Computed values

compound	space group	system	functional	surface energy [J/m²]
A15 V3Sb(100) slab	-	-	PBEsol	2.33
monoclinic BaSi2O5 (barium disilicate)	C2/c	(001) facet	r2SCAN	0.69
monoclinic CsTeO3F(001) slab	P21/c	-	r2SCAN+rVV10	0.19
cubic Ag3Ta4O12(211) slab	Im-3	-	r2SCAN	1.16